At the r²SCAN+U level, BeMo$_2$O$_4$ (space group Ima2, #46) shows a maximum local magnetic moment of 1.58 μ_B and a J$_s$ of 0.00 T.
According to r²SCAN+U, HfVO$_3$ (space group Pnma, #62) has a magnetization M of 0.00 μB per atom.
According to r²SCAN+D4, Y2NF2 (space group P-3m1) has a theoretical density of 5.49 g cm⁻³, an energy above the convex hull of competing phases of 97 meV per atom and a Fermi-level density of states of 0.24 per eV per atom.
At the Boltzmann transport at a constant relaxation time (r²SCAN's bands fitted to HSE06's, with spin-orbit coupling) level, CaZn2As2 (space group P-3m1) (temperature: 600, bands: hse06, doping: 19) shows an n-type Seebeck coefficient S (10¹⁹ cm⁻³, 600 K, CRTA) of -404 μV/K, an electron conductivity effective mass at 600 K and a carrier concentration of 10¹⁹ cm⁻³ of 0.27 m_0, a Fermi surface complexity factor at an electron concentration of 10¹⁹ cm⁻³ and 600 K of 8.9, a doping-optimized n-type power factor at 600 K for a 10 fs scattering time of 54.8 μW/(cm K²), an n-type PF_max (best axis, 600 K, τ = 10 fs) of 77.7 μW/(cm K²) and an n-type power factor anisotropy at 600 K (best-axis peak over worst-axis value at the same doping) of 8.5.
At the HSE06, on the structure from r²SCAN+rVV10, of the electrons alone, at long wavelengths level, TlGaAlI$_3$ (space group P2$_1$/m, #11) shows a birefringence Δn calculated with HSE06 of 0.177 and a n$_{HSE06}$ of 2.830.
At the r²SCAN level, YTc$_2$ (space group Fd$\bar{3}$m, #227) shows a magnetization M of 0.00 μB per atom.
At the r²SCAN level, MgZn7Se8 (space group F-43m) shows a DOS effective mass of electrons m$_{de}$ of 0.14 m_0, a hole density-of-states effective mass of 2.15 m_0, a minimum CB to CB+1 separation ΔE$_{min}$ around the CBM of 1.06 eV, an electron effective mass in the lightest direction of 0.14 m_0, a largest principal value of the conduction-band effective mass tensor of 0.14 m_0 and an energy separation between the CBM and the opposite-spin conduction band edge of 0.00 eV.
At the r²SCAN+U level, Li$_4$Ag$_3$Fe$_2$Cr$_3$O$_{16}$ (space group Cm, #8) (remark: the magnetic order is undecided) shows a maximum local magnetic moment of 3.83 μ_B, a J$_s$ of 0.04 T and an energetic preference for ferromagnetism over the lowest-lying alternative ordering of -168.2 meV per magnetic atom.
At the Boltzmann equation in the hybrid HSE06 level, Sr3Ir2O8 (space group P-6) (temperature: 300) (remark: without scattering by spins) shows an average lattice thermal conductivity at room temperature from the Boltzmann transport equation (HSE06) of 5.85 W/m·K, a lowest principal lattice thermal conductivity κ$_{lat}$ at room temperature with the HSE06 hybrid functional of 3.04 W/m·K and a κ$_L$,max/κ$_L$,min (HSE06, 300 K) of 3.8.
At the r²SCAN level, SnGe$_5$O$_{12}$(0001) surface (space group P$\bar{3}$1m, #162) shows an E$_{surf}$ of 1.37 J m⁻².
According to r²SCAN+rVV10, Ge2SeS (space group P21/m) has a modulus of elasticity in shear of 22 GPa and a Young's modulus of 52 GPa.
According to r²SCAN, Si3(BO3)4 (space group I-43d) (temperature: 300) has a c-axis phonon thermal conductivity κ$_{ph}$ at room temperature (Boltzmann transport equation, r²SCAN meta-GGA) of 1.34 W/m·K.